Computed values

* AlInPt₄Y₂, (10-10)-oriented film, thickness ~8 Å, Co replacing the outermost Pt atoms: DFT-HSE06 density of states within about 0.2 eV of the Fermi energy 0.433 states/eV per atom, spin polarization near E_F -2.68 %, largest atomic spin magnetic moment 1.923 μB
* Sc4AsTe3 (I4/mmm): DFT-HSE06 density of states within about 0.2 eV of the Fermi energy 0.390 states/eV per atom
* Cu₄Ag (101) surface (P4/mmm), t_film = 10.6 Å: r²SCAN+SOC density of states within about 0.2 eV of the Fermi energy 0.305 states/eV per atom
* MnCu₄Se₄ (I-42m): BLYP density of states within about 0.2 eV of the Fermi energy 0.400 states/eV per atom, spin polarization near E_F 79.01 %, largest atomic spin magnetic moment 3.535 μB